SiO2 on the {0001} faces of 4H-SiC, C atom (bonded to 4 Si at 1.87 to 2.01 Å; 2.9 Å from the defect's centre; 1.5 Å into the 4H-SiC from the interface at the Si face (0001) of 4H-SiC) at a C vacancy (charge 0; 3.8 Å into the 4H-SiC from the interface at the Si face (0001) of 4H-SiC) in a stack
functional: HSE
remark: one small model of the interface
IAO-derived net atomic charge q(C) in the ground state: -1.02 e